Within DFT-r2SCAN, MoGeSi (space group F222) (on the lattice of TiGeSi) is found to have a density of states within about 0.2 eV of the Fermi level of 0.132 states/eV per atom.

Heusler TiCu₂In (space group Fm-3m) was studied in DFT (LDA), where its calculated band gap equals 0.00 eV.